Calculated properties

Within r2SCAN+rVV10, interstitial Pd (Pd_i) in ZnTe (zinc telluride) is found to have a minimum Pd–Zn interatomic distance in charge state +1 of 2.61 Å.
the combined attack of HF and H3O⁺ on an In(OH)F(H2O)-OIn(OH)2(H2O) cluster representing In2O3 with In–O bond rupture in aqueous medium (with 3 extra waters treated explicitly, 1 mol L⁻¹ preassembled etchant, metal first coordinates the incoming group) was studied in LC-ωPBE-D3(BJ)/SMD//B3LYP-D4 (remark: this method missed its lab check; includes the metal's uptake of water; the metal may hold too few waters; forms with a further bridge, which can be much lower, were left out), where its G_rel of the reactant complex (RC) at 25 °C, with the infinitely separated reactants set to zero equals -130.0 kJ/mol, its ΔG_TS1 relative to the sum of the isolated reactants (In–F bond making, T = 25 °C) equals -102.7 kJ/mol, its relative free energy of the pre-cleavage intermediate carrying a new non-aqua ligand on the metal (25 °C, sum of isolated reactants set to zero) equals -142.7 kJ/mol and its relative free energy of the product complex (PC) at 25 °C, with the sum of the isolated reactants set to zero equals -109.6 kJ/mol.
Within r2SCAN+rVV10, the band of the bend of OH bonded to Hf and La (mixed with the bend of OH bonded to three La; one mode per cell) at the reacting site after the step O-HfCl3* + H2O → O-HfCl2(OH)* + HCl (earlier: HfCl4 binds at O-H and loses Cl as HCl) on hydroxylated (0001) face of La2O3 in the hexagonal phase with an areal density of 10.0 OH per nm² (slab model with a cell area of 1.2 nm²) (remark: such values missed their lab check in r2SCAN+rVV10; one of several forms of this termination; the product may have lower forms; less sure, as it couples to atoms that were held) is found to have a harmonic wavenumber of 641 cm⁻¹ and a vibrational wavenumber in the harmonic approximation with hydrogen exchanged for deuterium of 468 cm⁻¹.
A Bi atom occupying a Ga lattice site (Bi_Ga) in ordered Ga0.25Al0.75P (space group P-43m, cubic) (atomically ordered alloy) was studied in DFT-HSE06, where its highest stable charge q equals 2 e and its lowest stable charge state q equals 0.00 e.
Within r2SCAN on r2SCAN+rVV10 geometries, 2H-MoSe2 (P63/mmc) with Cl on 1.56% of the Se sites (5.0×10²⁰ cm⁻³) (bulk layered crystal, periodic array of neutral dopants, at the undoped r2SCAN+rVV10 lattice, site symmetry 3m, no spin-orbit coupling) (remark: not checked against measurements; another form is close in energy, and other methods may prefer it) is found to have a shift of the valence band maximum on doping, referenced to the host atomic cores of -0.019 eV, an unfolded spectral weight of the valence band maximum of 99 %, a Cl contribution to the valence band maximum of 0.1 %, a CBM shift upon doping, with host-core alignment of -0.068 eV, a Bloch character retained by the conduction band edge of 60 % and a Cl contribution to the conduction band minimum of 2.5 %.
Within HSE06 on r2SCAN geometries, a Ga atom (bonded to 5 O; 3.80 Å from the defect) at interstitial H (charge -1; as H on metal; nearest metals Ga at 1.5 Å, Ga at 1.7 Å, Ga at 2.9 Å, In at 3.0 Å and In at 3.3 Å) in amorphous In-Ga-O with In:Ga = 1:1 (remark: such values missed their lab check; a learned potential made the glass; usually not the lowest form at this charge) is found to have a nuclear quadrupole coupling constant C_Q of ⁷¹Ga of -15.5 MHz.
Within r2SCAN on r2SCAN+rVV10 geometries, HfS2 (P-3m1) with V on 2.08% of the Hf sites (3.1×10²⁰ cm⁻³) (bulk layered crystal, periodic array of neutral dopants, at the undoped r2SCAN+rVV10 lattice, no spin-orbit coupling) (remark: not checked against measurements; one dopant per cell can't show mixed charge states) is found to have a number of itinerant carriers in the host bands per dopant of 0.00.
An H atom (of a hydroxyl; nearest O at 0.980 and 2.34 Å; its O has Zn at 2.00 Å (which has 4 O), In at 2.14 Å (5 O), In at 2.15 Å (5 O); H at 1.58 Å) at an O vacancy with two H 3.6 and 3.9 Å away (charge +2; as one H on metal and a hydroxyl; the missing O was bonded to 1 In and 3 Zn; the metals nearest to the vacant site are Zn at 1.7 Å, Zn at 2.2 Å, Zn at 2.2 Å, In at 2.5 Å and Zn at 3.0 Å) in amorphous In-Ga-Zn-O (In:Ga:Zn = 2:1:3) was studied in DFT-r2SCAN (remark: such values missed their lab check, which had only other elements; a learned potential made the glass), where its NQCC C_Q for ²H equals 0.249 MHz and its asymmetry ηQ of the quadrupole coupling tensor equals 0.05.
Within DFT-HSE06, Rh on Sb's site in BiSbTe3 (space group P2/m) (an ordered alloy) (remark: this method missed its lab check) is found to have a single stable charge state of the dopant of 0.00 e.
Within optB86b-vdW on r2SCAN geometries, vacancy-mediated Hf diffusion in NbN (niobium nitride) (space group P-6m2, hexagonal) (substitutional on the Nb site, paired with a Nb vacancy, chemical potentials limited by the elemental phases or spontaneous vacancy formation, competing compounds neglected) (remark: the same calculation in r2SCAN missed its lab check; diffusion in real samples may be far faster) is found to have a diffusion activation energy at the equilibrium vacancy concentration under Nb-rich conditions of 6.48 eV and a diffusion activation energy at the equilibrium vacancy concentration under N-rich conditions of 3.81 eV.
Within PBE0-D3(BJ)/SMD//B3LYP-D4 with no outer waters, the complexation of aqueous Mo(OH)4(H2O)2 by H4SiO4 to form Mo(H3SiO4)(OH)3(H2O) plus 2 H2O (ligand, in any protonation state: silicate) (remark: not checked against measurements, and ωB97M-V/SMD's mean absolute error on binding constants is 9.3 log units) is found to have a decadic logarithm of Keq at 25 °C of 5.0.
Within DFT-r2SCAN, interstitially incorporated K in amorphous NbN (inserted into the largest voids, then relaxed, average over sites) (remark: not checked against measurements; a learned potential made the glass; the glass settled further at some sites) is found to have an incorporation energy with respect to bulk K of 2.17 eV.